DFT results

cubic Cs<sub>2</sub>AgRhCl<sub>6</sub> (Fm-3m, No. 225), cell parameters taken from Rb<sub>2</sub>AgRhCl<sub>6</sub> / OFR2 / hole effective mass m<sub>h</sub>* harmonically averaged over directions 2.821 m0